crystal; symmetry; case; functional; remark; result
amorphous InGaZnO4 (cooled at 270 K/ps); -; "Ga atom (bonded to 4 O; 2.38 Å from the defect) at interstitial H (charge +1; as a hydroxyl; nearest metals Ga at 2.4 Å, Zn at 2.4 Å, Zn at 2.6 Å, Zn at 2.9 Å and Zn at 3.2 Å)"; r2SCAN; "not checked against measurements; a learned potential made the glass; without the cell's charged background, about 0.2 eV higher per unit of positive charge; with the core hole its sign may differ"; "initial-state Ga 1s binding-energy shift (relative to its element's mean in the defect-free film) 0.15 eV; initial-state Ga 1s binding-energy shift (relative to the same atom without the defect) 0.40 eV"
SrSnO3 in its perovskite form; -; (001) epilayer, biaxial strain -2%, SG P21/m, pseudocubic a ≤ b, single domain, T = 0 K, const. strain; PBEsol; not checked against measurements; "lowest principal static permittivity 14.1; middle principal static permittivity 15.8; highest principal static permittivity 18.7"
4H-SiC(0001), with one OH on each top Si atom; -; etch step (*C)3Si(OH) + HF(g) → (*C)2SiF(OH) + *CH (HF breaking the Si-C back bond), 0.98 nm² cell; r2SCAN+rVV10; on the hexagonally stacked one of this polytype's two terraces; "Si-F distance at the transition state (a bond that the reaction forms) 1.83 Å; C-H distance at the transition state (a bond that the reaction forms) 1.37 Å; F-H distance at the transition state (a bond that the reaction breaks) 1.14 Å; Si-C distance at the transition state (a bond that the reaction breaks) 2.21 Å; lower bound on the transition state's imaginary frequency 812 cm-1"
amorphous indium gallium zinc oxide with an atomic ratio of In:Ga:Zn = 1:3:6; -; "O atom (bonded to 3 Ga and 1 Zn; to 2 Ga and 1 Zn without the defect; 3.00 Å from the defect) at interstitial H (charge -1; as H on metal; nearest metals Zn at 1.6 Å, Ga at 2.4 Å, Zn at 2.8 Å, Zn at 2.9 Å and Zn at 3.0 Å)"; r2SCAN; "such values missed their lab check; a learned potential made the glass; usually not the lowest form at this charge"; "quadrupole coupling C_Q of ¹⁷O -2.89 MHz; field-gradient asymmetry η 0.76"
gaseous Ti(NMe2)3⁺; -; singlet, cation of: tris(dimethylamido)titanium; ωB97X-D3(BJ); -; zero-point energy 6.772 eV
anatase titanium dioxide; I4_1/amd, No. 141; Zr substitutional on Ti (Zr_Ti), each chemical potential set to the energy per atom of the pure element; HSE06; "a hybrid suits this metal reservoir poorly; not checked against measurements"; "formation energy with Fermi level in mid gap -0.78 eV; most stable charge with Fermi level in mid gap 0.00 e; formation energy with Fermi level at valence band top (charge 0) -0.78 eV"
2-atom nickel nucleus on the clean MgO(100) surface; -; unreacted on the surface; PBEsol; the same calculation in r2SCAN+rVV10 missed its lab check; energy of the heaped or upright form less the flat-lying form 0.44 eV
Si(100)(2×1) with 0.5 ML NH2 and 0.5 ML H paired on each dimer, with NH2 confined to one side of the row; -; "Cl atom (bonded to Si; accepting an H bond from N) of intact adsorbed SiHCl3, 0.85 nm⁻² coverage"; r2SCAN ΔSCF on r2SCAN+rVV10 geometries; its lab check passed, but had no case like this; core-level Cl 2p3/2 binding energy (from the vacuum level of the adsorbate-free surface, calibrated to one measured line) 202.85 eV